crystal  space group  system  method  remark  average volume per atom [A^3/atom]
Ba2HfS4  I4/mmm  -  PBE0  -  27.3
FeCaSrBaO5  Imm2, No. 44  at p = 8 GPa  hybrid DFT (HSE06)  doubtful: the cell isn't fully relaxed  12.9
Zn6Te5S  Cm, No. 8  -  rVV10  -  27.7
GaBiO3  R3c, No. 161  -  DFT (LDA)  -  11.6